First-principles data

Crystal; Symmetry; Case; Theory; Result
Ti₂WZr₂C₅; R3̄m; at 12 GPa; GGA-PBEsol; density of states within about 0.4 eV of the Fermi level 0.252 states/eV per atom
ZrRe₃S₄Te₄; R3m; -; MACE-MPA-0 (machine-learned potential); lowest optical phonon at the zone centre (negative if imaginary) 70.06 cm⁻¹
Al4N3P; Cm; -; GGA-PBEsol; calculated band gap 0.2 eV
rock-salt NpN; -; -; MACE-MPA-0 (machine-learned potential); "longitudinal speed of sound in a polycrystal 4.434 km/s; transverse speed of sound in a polycrystal 2.357 km/s; elastic Debye temperature 322.3 K"
SrB₂S₄; Cccm; -; r2SCAN meta-GGA; energy of formation -1.1 eV/atom
MgLa₂BaS₅; I4/mcm; -; WC; calculated band gap 1.3 eV
C₂₀H₁₆Br₄InS₈Se₈; P1̄; at 2 GPa; HSE06+D3(BJ); density of states within about 0.4 eV of the Fermi level 0.050 states/eV per atom
Cd4Te3Se; P-43m; +1.6% biaxial strain in the (001) plane, other dimensions held; r2SCAN meta-GGA; mean electron mass 0.08 m_e
Sn₂In₃Cu₂; C2/m; -; HSE06 hybrid DFT; calculated band gap 0.0 eV
PbRhHf; Pnma; -; r2SCAN meta-GGA; energy of formation -0.4 eV/atom
Bi₂NiSc; P4/nmm; at 2 GPa; r2SCAN meta-GGA; density of states within about 0.2 eV of the Fermi level 0.581 states/eV per atom
NiCoHfSi₃; R3m; -; r2SCAN-L; density of states within about 0.2 eV of the Fermi level 0.330 states/eV per atom
In₄Rh₆NbTi; Cmmm; -; HISS; density of states within about 0.4 eV of the Fermi level 0.383 states/eV per atom
CoCsS₂; Immm; -; GGA-PBEsol; energy of formation -0.7 eV/atom
ordered Ge₀.₅Sn₀.₅C; P3m1; -; r2SCAN meta-GGA; density of states within about 0.4 eV of the Fermi level 0.091 states/eV per atom
ZnHfMg; P4/nmm; -; GGA-PBEsol; bulk modulus 71 GPa